[r2SCAN+rVV10] C3H5N9 [P-1]: average partial charge on carbon by Bader partitioning = 1.05 e, average partial charge on hydrogen by Bader partitioning = 0.37 e, average partial charge on nitrogen by Bader partitioning = -0.56 e
[r2SCAN meta-GGA] Ca2YCu2Al7 [R-3m]: ε″ (interband, 3 eV) = 15, ε″ (interband, 5 eV) = 5.7
[HSE06 hybrid DFT] Rb3LiCo2F9 [P-1]: max. abs. magnetic moment per Co atom (within atomic spheres) = 2.94 μ_B, max. abs. magnetic moment per F atom (within atomic spheres) = 0.10 μ_B
[r2SCAN+U+rVV10] KMgCo2Cl8 [P-1]: Bader volume averaged over K sites = 23.1 Å³, Bader volume averaged over Mg sites = 5.5 Å³, Bader volume averaged over Co sites = 12.1 Å³, Bader volume averaged over Cl sites = 29.6 Å³
[r2SCAN meta-GGA] BaCa6Mg2 [C2/m]: net magnetic moment μ = 0.02 Bohr magnetons per atom
[r2SCAN meta-GGA] Fe2Co [P4/mmm]: ΔH_f = -0.17 eV per atom
[r2SCAN meta-GGA] Sr2Mg3Pd2 [C2/m]: n(Pd 4d) per atom summed over filled states = 9.7, occupied Pd 4d band center relative to the Fermi level = -2.97 eV
[r2SCAN meta-GGA] Sc4AuC2S [P-6m2]: volume = 16.1 Å^3/atom